Compound	Case	Method	Mean bond length ⟨d(Ti–N)⟩ [Å]	Mean Ti···Ti distance of bridged pairs [Å]	Shortest intermolecular d(H···H) [Å]	Closest intermolecular C···H contact [Å]	Shortest intermolecular d(C···C) [Å]
solid Ti2(hmds)2(C3H9NSi)2(NMe2)2 (C3H9NSi has SMILES C[Si](C)(C)[N-2])	molecular crystal in the C2/c structure, primitive cell of 2 formula units	rev-vdW-DF2	1.937	2.824	2.22	2.90	3.72